Simulation summary

| Crystal | Space group | Method | Result |
|---|---|---|---|
| orthorhombic PtSi | - | r2SCAN meta-GGA | root-mean-square Fermi velocity 7.83 10⁵ m/s; plasma frequency along a 5.00 eV; plasma frequency along b 4.94 eV; plasma frequency along c 4.59 eV |
| CsCuHfTe3 | P21/m | HSE06 hybrid DFT | lattice thermal conductivity in its best direction at 300 K by the Boltzmann equation in HSE06 1.16 W/(m K) |